First-principles data

We ran RPBE//rev-vdW-DF2 on splitting of chemisorbed SiHBr3 into adsorbed SiHBr2 and a bromine adatom on Si-terminated Mo5Si3(110) (remark: not checked against measurements) and found that its reaction energy (each species adsorbed separately) is -1.84 eV.

When the reaction Al(Me-amd)Cl2* → Al(Me-amd)Cl* + Cl* on Al/Cu-terminated θ-CuAl2(101) (Me-amd: N,N'-dimethylacetamidinate) is calculated with optB88-vdW//rev-vdW-DF2 (remark: this method puts whole depositions too far uphill), the reaction energy (each species adsorbed separately) is 0.12 eV.

When SiH2I2* dissociation to SiH2I* and I* on the Co/Si-terminated CoSi(100) surface at a preadsorbed CH2CHCH2 coverage of 3.4 nm⁻² (lateral cell area: 1.17 nm²) is calculated with r2SCAN+rVV10//rev-vdW-DF2 (remark: not checked against measurements; the layer rearranges into a higher form than its reference, and a lower one may exist; it may split as it lands; the slab's lower magnetic state isn't used), the reaction energy (each species adsorbed separately) is -1.04 eV.

When the formation of CHCHCHCHCH(ad) from an adsorbed Cp ligand on (100)-oriented iridium is calculated with optB88-vdW//rev-vdW-DF2 (remark: not checked against measurements), the reaction energy (each species adsorbed separately) is 0.36 eV.

When the reaction CH3C(O)2CHC(CH2)O* + O* → CH3C(O)2CHC(CH)O* + OH* on Rh(100) is calculated with optB88-vdW//rev-vdW-DF2 (remark: not checked against measurements), the reaction energy (each species adsorbed separately) is 0.30 eV.

When the etch step *NiCl + *Cl → NiCl2(g) (the Ni is an adatom, and takes Cl from the terrace) on Ni(111) bearing 1.2 terrace Cl per nm² (A = 0.83 nm² per surface cell) is calculated with rev-vdW-DF2//r2SCAN+rVV10 (remark: not checked against measurements), the reaction energy (to the adsorbed products, before desorption) is -0.15 eV.

We ran PBE0-D3(BJ) on r2SCAN+rVV10 geometries on the reaction B-O + HCl → B-Cl + H-O of one molecule with one B-O bond in BSG oxide with a 4:15 B-to-Si atomic ratio (simulation cell Si30B8O72) (for one 1.36 Å bond taken as typical, with O (linking 1 B and 1 Si at 149°) displaced from the attacked B (3-fold coordinated by O)) (remark: the same calculation in r2SCAN+rVV10 missed its lab check on reaction energies; the glass is a bond-switching model; the attacked bond doesn't fully break) and found that its reaction energy (from the free gas and the empty glass, negative if favourable) is 0.47 eV.

We ran r2SCAN+rVV10//rev-vdW-DF2 on the NH2* → NH* + H* step on the (001) face of Al/Cu-terminated η2-CuAl, indexed with b < c < a (remark: not checked against measurements) and found that its reaction energy (each species adsorbed separately) is 0.89 eV.

We ran rev-vdW-DF2 on the bond scission of adsorbed CHNH that gives CNH* and H* on platinum (111) (remark: not checked against measurements) and found that its reaction energy (each species adsorbed separately) is 0.05 eV.

When the dissociation of adsorbed HCOOH into adsorbed HCOO and H on Cl-precovered Mo(321) (7.2 Cl atoms per nm²) (lateral cell area: 1.11 nm²) is calculated with optB88-vdW//rev-vdW-DF2 (remark: not checked against measurements; the layer rearranges into a higher form than its reference, and a lower one may exist), the reaction energy (each species adsorbed separately) is -0.81 eV.

When the reaction SiH3CH3* → SiH2CH3* + H* on Si-terminated IrSi(011) (axes b < a < c) precovered with 2.5 CH2CHCH2 per nm² (lateral cell area: 1.57 nm²) is calculated with optB88-vdW//rev-vdW-DF2 (remark: not checked against measurements), the reaction energy (each species adsorbed separately) is -1.71 eV.

When the reaction Si-O + HCl → Si-Cl + H-O of one molecule with one Si-O bond in vitreous MgSiO3 (at a representative 1.6 Å Si–O bond, with the attacked Si coordinated by 4 O, and the leaving O by 1 Si and 2 Mg at 103° and 137° to that bond) is calculated with r2SCAN+rVV10 (remark: this method missed its lab check on reaction energies; a learned potential made the glass; other bonds change too; the search is unsure in glasses with a metal; the molecule splits at another bond first; counted from a lower form of the glass), the reaction energy (from the free gas and the empty glass, negative if favourable) is 0.33 eV.